cubic spinel Zn2GeO4 (Fd-3m), ion: O, by: vacancy, directions: 1
functional: r2SCAN (on a learned potential's structures, which DFT didn't relax again where its forces were small, with any size correction from that potential's own relaxations)
oxygen vacancy migration energy: 0.96 eV